First-principles data

formula & space group & theory & result \\
\hline
EuZn₂GaSi (europium zinc gallium silicide) & I4mm, tetragonal & hybrid DFT (HSE06) & density of states within about 0.2 eV of the Fermi energy 0.199 states/eV per atom; spin polarization near EF -1.96 %; G_Hill 54.79 GPa; Young's modulus E in the Hill approximation 128.0 GPa; C11 125.2 GPa; C12 27.88 GPa \\
ordered PbGe₀.₅Si₂.₅ & P3m1, trigonal & DFT (r2SCAN) & density of states within about 0.2 eV of the Fermi energy 0.134 states/eV per atom \\